Simulation summary

Q: What does hybrid DFT (HSE06) give for the N-Ge pair (N_O–Ge_Al) in α-alumina (#167) (charge +1, spin 1/2, about C1 symmetry, nucleus: N with 1 Ge at 1.85 Å and 3 Al at 1.92 to 2.10 Å, part of the defect and with the most spin)?
A: The net p spin on the atom (in its PAW sphere) is 0.532 electrons.